DFT results

DFT (PBEsol) predicts that SrIr2Si2 in I4/mmm (remark: without LO-TO splitting) has an ω_max(Γ) of 403 cm⁻¹.
DFT (r2SCAN) predicts that TaNbMo2C3 in R3m has an average DOS within approximately ±0.4 eV of the Fermi level of 0.492 states/eV per atom.